| Formula | Space group | System | Method | Remark | Result | lab value |
|---|---|---|---|---|---|---|
| Hf₄C₃N | Pm3̄m, cubic | titanium replacing hafnium (TiHf) (next to 6 C), substituted fraction x = 1/16 | PBEsol | doubtful: it includes the strain energy of another functional's geometry | substitutional energy 0.4 eV | - |
| BeZnSTe | R3m | (11-20) surface, 3.9 Å film | PBE | - | electron affinity 2.9 eV | - |
| InAl3O6 | R3 | neutral O vacancy (4-fold site), 40-atom cell, from the pure elements | SevenNet-0 (machine-learned potential) | - | formation energy E_f 4.9 eV | - |
| SrCaZr₂Al₈ | Cm, monoclinic | - | PBEsol | - | lattice parameter a 9.426 angstrom; lattice parameter b 5.442 angstrom; cell parameter along the c axis 9.575 angstrom | - |
| (112̄0) 2H-SiGe surface | - | H-capped slab of thickness 5.9 Å | PBEsol | - | electron affinity 3.0 eV | - |
| (100) tetragonal HfO₂ surface | - | slab thickness = 10.7 Å | PBEsol | - | computed electronic band gap 3.7 eV | bulk HfO2 (amorphous): band gap = 5.7 eV (electron energy loss spectroscopy) |
| (110) TiWAgCu₂ surface | I4mm, tetragonal | slab thickness = 3.8 Å | PET-OMat-S (machine-learned potential) | - | surface formation energy 1.6 J m-2 | - |
| MnP-type PdSi | Pnma | - | AM05 | doubtful: it includes the strain energy of another functional's geometry | formation enthalpy -0.6 eV/atom | formation enthalpy = -0.28 eV/atom |